DFT results

NaAlS₂ in I4̄2d by r2SCAN+rVV10 → net magnetic moment 0.0 μB/atom
CuGaMo₂O₈ in C2/c by r²SCAN → density 5.92 g/cm³, energy above competing phases -3 meV/atom, cohesive energy 5.26 eV/atom